DFT results

PET-MAD-S 1.6 (machine-learned potential) predicts that the Hf_U defect in cubic Ni₄UZn in F-43m (on 1 of 4 sublattice sites) has a substitution energy of -0.64 eV. DFT (PBEsol) predicts that the neutral Ta_Zr defect in cubic Co₄TaZr in F-43m (24-atom cell, chemical potentials of the pure elements) has an E_f of 0.13 eV. DFT (r2SCAN) predicts that the O_C defect (site 1 of 2) in monoclinic CN₂Nb₂V in Pm (on 1 of 4 sublattice sites) has a substitution energy of -4.32 eV. hybrid DFT (HSE06) predicts that the (001) surface of WV2O6 in P42/mnm (12.9 Å film) has a maximum site-projected spin moment of 1.550 μ_B. DFT (r2SCAN) predicts that a trigonal CaIr₂O₆(11-20) slab in P-31m (5.2 Å thick) has an electron work function of 5.81 eV. optPBE-vdW predicts that the (110) surface of Ta2Co2AlSb in I-42d (6.1 Å film) has a calculated band-gap energy of 0.00 eV. PBEsol+D3(BJ) predicts that a monoclinic CdHgTe₅Zn₃(010) slab in Cm (4.4 Å thick) has a conduction band minimum below the vacuum level of 3.15 eV. r²SCAN+rVV10 predicts that a tetragonal KNa₂O₄V(100) slab in I-42m (11.5 Å thick) has a conduction band minimum below the vacuum level of 2.65 eV. hybrid DFT (HSE06) gives orthorhombic HfPdSb in Pnma an electronic density of states near the Fermi level (within about 0.4 eV) of 0.316 states/eV per atom. hybrid DFT (HSE06) gives the neutral V_Sn defect (6-fold site) in rhombohedral AuPd₂Sn₄ in R-3m (28-atom host supercell) an electronic density of states near the Fermi level (within about 0.4 eV) of 0.318 states/eV per atom. DFT-LDA gives orthorhombic CrIr₂Rh in Ama2 an electronic density of states near the Fermi level (within about 0.2 eV) of 0.944 states/eV per atom, a spin polarisation near the Fermi level of 12.53 % and a maximum site-projected spin moment of 0.323 μ_B. HISS predicts that a monoclinic ordered Sr₀.₂Ca₀.₈S(010) slab in C2/m (8.1 Å thick) has an IP of 5.36 eV. DFT (r2SCAN) gives the neutral V_Ba defect (site 1 of 2) in rhombohedral AlBa₂O₆Ru in R-3m (40-atom host supercell) (remark: not the ground state) a mean outward relaxation of the nearest neighbours around the defect of 0.034 angstrom and a largest displacement magnitude among host-lattice atoms of 0.301 angstrom. PET-MAD-S 1.6 (machine-learned potential) gives the Au_Nb defect in A15 IrNb₃ (on 1 of 24 sublattice sites) a substitution energy of 0.51 eV. rev-vdW-DF2 predicts that orthorhombic O₆ReW in Amm2 has a lattice constant a of 3.768 angstrom, a cell parameter along the b axis of 3.786 angstrom, a cell parameter along the c axis of 14.10 angstrom, a volumetric mass density of 7.695 g/cc, a mean nearest-neighbor separation of 1.819 angstrom and an average spacing between adjacent layers of 7.049 angstrom. DFT (PBEsol) gives the neutral V_Nb defect (next to 4 C) in trigonal AlCNNb in P3m1 (36-atom host supercell) an electronic density of states near the Fermi level (within about 0.4 eV) of 0.322 states/eV per atom. DFT-LDA gives the neutral V_Ca defect in tetragonal Al₄Ca₂Ga₃Mg in P-4m2 (30-atom cell, chemical potentials of the pure elements) (remark: doubtful: it includes the strain energy of another functional's geometry) an E_f of 2.75 eV. DFT (r2SCAN) gives a tetragonal Al₃Fe₄Ta(110) slab in P4/mmm (8.3 Å thick) a mean nearest-neighbor separation of 2.546 angstrom, a slab thickness between the outermost nuclei of 7.513 angstrom and a min. internuclear distance of 2.519 angstrom. PET-OMat-S (machine-learned potential) gives monoclinic GeSc₇SnTe₂ in Cm an E_form of -0.77 eV/atom. TPSS predicts that tetragonal Ge₂TiZr₂ in P4/mbm (remark: doubtful: it includes the strain energy of another functional's geometry) has an E_form of -0.85 eV/atom. PBEsol+SOC predicts that a cubic HfIr₂Mn(110) slab in Fm-3m (6.7 Å thick) has a magnetic moment per atom of 1.03 μB/atom. rMGGAC gives the As_Se defect in antifluorite sodium selenide (on 1 of 8 sublattice sites) a net spin magnetic moment per cell of 1 μ_B and a maximum site-projected spin moment of 0.353 μ_B. WC predicts that an orthorhombic AlIn₄PSb₄(100) slab in Imm2 (8.9 Å thick) has an IP of 4.66 eV. DFT (PBEsol) gives monoclinic Hg₂Mg₂STe₃ in Pm a formation energy referenced to the R3m phases of Mg₄STe₃ and Hg₄STe₃ of 10.77 meV per atom. MACE-MPA-0 (machine-learned potential) predicts that trigonal B₃InN₄ in P3m1 (remark: doubtful: it relaxed to a cell whose proportions differ from the given one's by over 8%) has a lowest optical phonon frequency at Γ (imaginary shown as negative) of 106.5 cm⁻¹. DFT (r2SCAN) gives Ag4In in R-3m an E_form of 0.04 eV/atom. DFT (PBEsol) gives the Co_Al defect in rhombohedral Al₆Ge₅ in R-3c (on 1 of 24 sublattice sites) a substitution energy of 0.85 eV. DFT (PBEsol) predicts that Na2GaAlO4 in I-4 has a relative permittivity εr (electronic contribution, averaged over directions) of 2.894, a direction-averaged n(0) of 1.701 and a birefringence (ne − no) of 0.028. DFT (r2SCAN) gives a wurtzite cadmium selenide(10-10) slab in P6₃mc (3.7 Å thick) a calculated minimum direct band gap of 2.121 eV. Experimentally, bulk CdSe (P63mc) has a band gap of 1.7 eV (bulk). hybrid DFT (HSE06) gives trigonal AlHfNiPd in P-3m1 an electronic density of states near the Fermi level (within about 0.2 eV) of 0.439 states/eV per atom. DFT (r2SCAN) gives the (10-10) surface of MgVN2 in R-3m (6.7 Å film) (remark: doubtful) a maximum site-projected spin moment of 1.255 μ_B. MS2 predicts that Zr6CoIn2 in P-62m has an electronic density of states near the Fermi level (within about 0.4 eV) of 1.122 states/eV per atom.